- Ga6K2Se7 (P-6): r²SCAN+rVV10 formation energy -0.85 eV/atom